DFT results

When WNb2S2Te4 [P3m1] is calculated with r²SCAN+D3(BJ), the density of states within about 0.2 eV of the Fermi level is 0.877 states/eV per atom.
When In5N2P2Sb [I-4m2] is calculated with HSE06, the density of states within about 0.2 eV of the Fermi level is 0.141 states/eV per atom.
We ran PBEsol on Ba3C [Cmme] and found that its density of states within about 0.2 eV of the Fermi level is 1.302 states/eV per atom.
When Nb2Ir3 [I4/mmm] is calculated with PBEsol, the density of states within about 0.2 eV of the Fermi level is 0.890 states/eV per atom.
When BaSrPt2Ge6 [Amm2] is calculated with TM (remark: doubtful), the density of states within about 0.2 eV of the Fermi level is 0.330 states/eV per atom.
When Zr2W2N3 [C2/m] (+1.6% uniaxial strain along [100]) is calculated with HSE06, the density of states within about 0.2 eV of the Fermi level is 0.194 states/eV per atom, the energy relative to the unstrained cell is 3.123 meV/atom and the uniaxial stress, positive in tension is 5.319 GPa.
When SrIr2B2 [Fddd] is calculated with LDA, the density of states within about 0.2 eV of the Fermi level is 0.176 states/eV per atom.
When cubic BaNbO3 ((110) plane strained biaxially by +2%) is calculated with r²SCAN+rVV10, the density of states within about 0.2 eV of the Fermi level is 0.262 states/eV per atom.